## CoNi3Si4 in R3, +3% biaxial strain in the (11-20) plane
r2SCAN results
average DOS within approximately ±0.2 eV of the Fermi level: 0.278 states/eV per atom
elastic strain energy: 19.61 meV atom⁻¹
mean in-plane stress σ∥ (positive = tensile): 9.220 GPa

## Au2CuAlTe4 in Aem2
HSE03 results
average DOS within approximately ±0.4 eV of the Fermi level: 0.482 states/eV per atom